## orthorhombic Ta₂O₄ICl (#38)
r2SCAN meta-GGA results
total magnetic moment per atom: 0.00 μB per atom